HSE06+D3(BJ) gives hexagonal W₂C₃ (P6₃/mmc, no. 194) (remark: without LO-TO splitting) a highest-frequency Γ mode without LO–TO splitting of 786 1/cm.
hybrid DFT (HSE06) predicts that orthorhombic Y₂HfTi₃Ir₄ (C222, no. 21) (+1.6% strain applied along the [100] axis) has an electronic density of states near the Fermi level (within about 0.2 eV) of 0.730 states/eV per atom, a strain energy per atom of 2.347 meV per atom and a uniaxial stress (tension positive) of 2.334 GPa.
DFT-PBEsol predicts that tetragonal Ag₂InGaSe₄ (I4̄, no. 82) has a min. optical phonon freq. at Γ (imag. as negative) of 25.49 1/cm.
BEEF-vdW gives tetragonal Pd₅Zn₂Cu (I4/mmm, no. 139) (with the lattice vectors of Pd₅Au₂Cu) (remark: doubtful) an electronic density of states near the Fermi level (within about 0.2 eV) of 0.756 states/eV per atom.